DFT results

Crystal & Symmetry & System & Method & Remark & Result \\
\hline
α-cristobalite SiO2(101) with 4.9 Si-H per nm² & - & recoil ejection of Si from the surface, kick along the outward normal to the Si atom, which has 4 Si-O bonds to the surface and lies 2.36 Å below the highest atom, 1.63 nm² cell at 0 K, one trajectory after a recoil of 30.41 eV, the departing fragment being the kicked atoms with any ligands that hung on them, less any that have broken away & r2SCAN molecular dynamics & - & force pulling the departing fragment back (at 37.11 fs) 4.80 eV/Å; force pulling the departing fragment back (at 46.88 fs) 3.51 eV/Å; force pulling the departing fragment back (at 60.88 fs) 4.01 eV/Å; force pulling the departing fragment back (at 97.14 fs) 0.32 eV/Å; force pulling the departing fragment back (at 127.14 fs) -2.92 eV/Å \\
pristine Ni(111) & - & ordered monolayer of the alkyne C20H38 (R-C≡CH → RCC* + ½ H2, R = octadecyl), 3.85 molecules per nm², 1 per cell & optB88-vdW on rev-vdW-DF2 geometries & not checked against measurements; uncertain by about 0.2 μB & change in the ferromagnetic slab's spin moment on coating -1.3 μB per molecule \\
diffusion of the interstitial C along the (211) twin boundary in C11b WSi2 & - & - & PBEsol & not checked against measurements; some host atoms leave their sites in the lowest form & segregation energy from the same defect in bulk WSi2 (negative if bound) -2.43 eV \\
SiMe3Cl adsorbed on fluorinated monoclinic ZrO2(001), with 7.5 bridging F per nm² & - & coverage 0.93 per nm², intact & r2SCAN+rVV10 & at best metastable, as a reacted form is lower in r2SCAN+rVV10 & deformation energy of the surface 0.12 eV; deformation energy of the adsorbate 0.04 eV; interaction energy of the deformed adsorbate and surface -0.96 eV; nonlocal dispersion term of the adsorption energy -0.37 eV \\
RhSi & P213 & (110) surface, B20 structure, 16.6 Å slab, relaxed in the 1×1 cell, cut between atomic planes 0.44 Å apart, with Si outermost on both sides, for the Rh atom 1.23 Å below the outermost atom & r2SCAN & - & outward displacement from the bulk site -0.10 Å; lateral displacement from the bulk site 0.14 Å; Bader charge -0.80 e; shortest Rh-Si distance 2.369 Å \\
the aqueous cleavage of the Sn-O bond of Sn(OH)2F-OSn(OH)3 (a cluster model of SnO2) by acid hydrolysis with H3O⁺ & - & 3 further explicit waters, etchant at 1 mol/L, hydrolysis & ωB97M-V/C-PCM//B3LYP-D4 & this method missed its lab check; includes the metal's uptake of water; the metal may hold too few waters; forms with a further bridge, which can be much lower, were left out & Gibbs energy of the reactant complex relative to the separated reactants (25 °C) -119.5 kJ/mol; Gibbs energy of the transition state relative to the separated reactants (Sn-O breaks, 25 °C) -66.6 kJ/mol \\
O vacancy near the SiO$_2$/polar-Al$_{0.25}$Ga$_{0.75}$N interfaces & - & 4.7 Å into the amorphous SiO2 from interface 2, the N face, (000-1), of Al0.25Ga0.75N against SiO2, at a site bonded to 2 Si, Fermi level at the VBM of Al0.25Ga0.75N, against O2 molecules & HSE06 & one site in one model; its rebonding leaves an atom further out short of a bond; not checked against measurements & formation energy (charge +2) 2.28 eV; formation energy (charge +1) 4.57 eV \\
Ti_3 cluster on the clean m-HfO$_2$(-111) surface & - & unreacted with the surface & PBEsol & the same calculation in r2SCAN+rVV10 missed its lab check & energy of the heaped or upright form less the flat-lying form 1.76 eV \\
Bi interstitial in a-Ni$_{60}$Nb$_{40}$ & - & relaxed from the largest voids, mean over sites & PBEsol on r2SCAN geometries & not checked against measurements; a learned potential made the glass; some hops end in hardly any well & solution energy at the easiest hop's saddle (against bulk Bi) 3.42 eV \\
NH$_2$ on the (10-15) face of ruthenium precovered by 1,3-cyclohexadiene at 1.2 per nm² & - & 1.69 nm² cell, chd: 1,3-cyclohexadiene & rev-vdW-DF2 & - & shortest bond from adsorbate N to surface Ru 2.08 Å; longest N-H bond length within the adsorbate 1.03 Å \\
6-atom Re nucleus on a Cu(100) substrate & - & lowest heaped or upright form & r2SCAN+rVV10 & - & shortest Re-Re distance within the cluster 2.33 Å; shortest distance to a surface Cu atom 2.54 Å; net Bader charge on the cluster 0.37 e; net Hirshfeld spin moment on the cluster 2.6 μB; adhesion energy against the free cluster frozen in this shape (positive if bound) 12.63 eV \\
a-InGaZnO$_4$ cooled at a rate of 3 × 10¹² K/s & - & Zn atom (with a share of the trapped electrons; neighbours O at 2.01, 2.07 and 2.07 Å; nearest metal Ga at 2.40 Å; 1.41 Å from the defect) at an O vacancy with one H 3.6 Å away (charge -1; as H on metal; the missing O was bonded to 2 In and 1 Zn; the metals nearest to the vacant site are Zn at 1.4 Å, Ga at 1.5 Å, In at 2.4 Å, Zn at 2.9 Å and Zn at 3.5 Å) & LAK ΔSCF on r2SCAN geometries & not checked against measurements; a learned potential made the glass; metals trap two of the electrons, and in HSE06 such forms are almost never as stable as charge +1; without the cell's charged background, about 0.2 eV higher per unit of positive charge & core-level Zn 2p binding-energy shift (relative to its element's mean in the defect-free film) 0.04 eV \\
the reaction RhF6* → RhF5* + F* on Rh(111) precovered with 9.9 O per nm² & - & 1.01 nm² cell & r2SCAN+rVV10//rev-vdW-DF2 & the same calculation in rev-vdW-DF2 missed its lab check on clean surfaces' barriers; the barrier may be too high, as the path starts above the reactants' lowest state; the energy of spin polarization is rev-vdW-DF2's; the layer rearranges into a higher form than its reference, and a lower one may exist; the search may have missed a lower arrangement of the layer; no saddle was found on the path; the slab's lower magnetic state isn't used; it binds differently on the clean surface & energy of the proposed path's top less that on the clean surface, both relative to the gas 2.78 eV \\
GaP (F-43m) with Si replacing 1.56% of the Ga atoms (3.9×10²⁰ cm⁻³) & - & periodic array of neutral dopants, at the undoped r2SCAN lattice, no spin-orbit coupling & r2SCAN & not checked against measurements & number of free electrons per dopant 1 \\
amorphous Ga2O3 & - & reaction Ga-O + NH3 → Ga-NH2 + H-O of one molecule with one Ga-O bond, at one 1.88 Å bond picked as typical, with the attacked Ga bonded to 4 O, and the leaving O to 3 Ga at angles of 123° and 136° to the bond & r2SCAN+rVV10 & this method missed its lab check on reaction energies; a learned potential made the glass; other bonds change too; the search is unsure in glasses with a metal; the attacked bond doesn't fully break & reaction energy (from the free gas and the empty glass, negative if favourable) 0.38 eV \\
LaF$_3$ surface with (0001) orientation & - & reaction La(SCH3)2* + F* → La vacancy + LaF(SCH3)2(g) at a top La atom (originally bonded to 9 F), 1.33 nm² cell & ωB97M-V//r2SCAN+rVV10 & not checked against measurements & desorption energy of the etch product 7.11 eV \\
hafnon (hafnium(IV) silicate) & - & Ge substituting for Hf (GeHf), net spin 0 μB at charge 0 and 1 μB at charge -1 & HISS & one charge is never the lowest (negative U) & mass-weighted displacement ΔQ between the charge states (0/-1) 3.54 amu^½ Å; largest displacement of an atom between the charge states (0/-1) 0.28 Å \\
second transition state in the aqueous cleavage of the Sc-N bond of ScF2(H2O)-NHSc(OH)2(H2O) (a cluster model of ScN) by H2O2 (keeping its O-O bond) & - & 3 further explicit waters, etchant at 1 mol/L, a path on which the metal first binds the new group; at this point: Sc-N breaks and H transfer & ωB97M-V/SMD//B3LYP-D4 & - & Sc-N Wiberg bond order (bond to the leaving group) 0.13; intrinsic atomic orbital charge on the central Sc 1.47 e; intrinsic atomic orbital charge on the leaving N -0.99 e \\
Sc in place of one Al atom in the top plane of the Al/Co-terminated CoAl(110) surface & - & - & BEEF-vdW on rescaled rev-vdW-DF2 geometries & the same calculation in rev-vdW-DF2 missed its lab check on pure metals & substitution energy (Sc taken from solid Sc, Al returned to solid Al) -0.13 eV; segregation energy (from the like site 4.1 Å deep, negative if this site is favored) -0.81 eV \\
c-elemental silicon & - & substitutional I (ISi), charge +2, 1 unpaired electron & HSE06 & from a small supercell, whose images affect the defect strongly & on-site force constant of I (softest direction) 3.6 eV/Å²; on-site force constant of I (intermediate direction) 3.6 eV/Å²; on-site force constant of I (stiffest direction) 4.6 eV/Å² \\
C$_2$H$_4$(ads) → CH$_2$CH(ads) + H(ads) on Ti$_5$Si$_3$(0001) with mixed Si/Ti termination & - & - & harmonic transition-state theory on rev-vdW-DF2 & this method missed its lab check on barriers; the program warned about an electronic state & log10 of the forward rate constant in s⁻¹ (200 °C) 6.7; log10 of the forward rate constant in s⁻¹ (300 °C) 7.8; log10 of the forward rate constant in s⁻¹ (400 °C) 8.6; log10 of the backward rate constant in s⁻¹ (300 °C, per site at unit coverages) -2.7; log10 of the reaction probability per collision from the gas (300 °C) 0.0 \\
rutile tin(IV) oxide & #136 & interstitial Zr (Zr$_{i}$), in the lowest form on its migration path & HSE06 & not checked against measurements & lowest principal value of the elastic dipole (positive if it expands the crystal) (charge +4, Fermi level at the valence band top) 15.8 eV; middle principal value of the elastic dipole (positive if it expands the crystal) (charge +4, Fermi level at the valence band top) 19.8 eV; highest principal value of the elastic dipole (positive if it expands the crystal) (charge +4, Fermi level at the valence band top) 30.6 eV \\
a 5-atom W cluster on bare NiAl(110) & - & lowest flat-lying form & r2SCAN+rVV10 & - & shortest W-W distance within the cluster 2.36 Å; shortest distance to a surface Ni atom 2.45 Å; net Bader charge on the cluster -0.87 e; net Hirshfeld spin moment on the cluster 0.5 μB; adhesion energy against the free cluster frozen in this shape (positive if bound) 14.16 eV \\
Mo(NH)(CO)$_4$* → Mo(NH)(CO)$_3$* + CO* on the Mo/N-terminated β-Mo$_2$N(001) surface & - & - & rev-vdW-DF2 & this method puts whole depositions too far uphill & reaction energy (each species adsorbed separately) -0.40 eV \\